According to r²SCAN, SrAg5Ge2 [Immm] has a R(450 nm) of 42 %, a R(550 nm) of 52 %, a R(633 nm) of 58 % and a R(650 nm) of 58 %.

At the r²SCAN level, NiPd₅Zn₆ [Cmmm] shows a R(450 nm) of 51 %, a R(550 nm) of 57 %, a R(633 nm) of 62 % and a R(650 nm) of 63 %.

At the r²SCAN level, Ca₂MgSn₅ [Pbam] shows a R(450 nm) of 75 %, a R(550 nm) of 79 %, a R(633 nm) of 81 % and a R(650 nm) of 81 %.

At the r²SCAN level, CaSc2Pd2 [P4/mbm] shows a R(450 nm) of 39 %, a R(550 nm) of 45 %, a R(633 nm) of 53 % and a R(650 nm) of 55 %.